First-principles data

Crystal, Symmetry, Case, Theory, Remark, Result
MoWO6, "Pmn21, orthorhombic", "isolated sheet, number of layers: 1", GGA-PBE, doubtful: it includes the strain energy of another functional's geometry, formation enthalpy -2.02 eV atom⁻¹
NiSi, "Pmmn, orthorhombic", "(110)-oriented surface, 6.6 Å slab", LDA, -, E_surf 1.32 J/m^2